Simulation summary

Calculations on the first transition state in the aqueous cleavage of the Ge-O bond of Ge(GeH3)2(OH)-OGeH3 (a cluster model of germanium's native oxide) by HF2⁻ (3 further explicit waters, etchant at 1 mol/L, associative path; at this point: Ge-F forms and H transfer) with B3LYP-D4/C-PCM yield a Ge-O distance (bond to the leaving group) of 1.856 Å, a magnitude of the imaginary frequency of 50 cm-1, a Ge-F distance (forming bond) of 2.796 Å and an angle between the forming bond and the bond to the leaving group of 162 degrees.